DFT results

SnSSe (Pm, monoclinic); r²SCAN+D3(BJ); energy relative to the Pmn21 ordering 4.876 meV/atom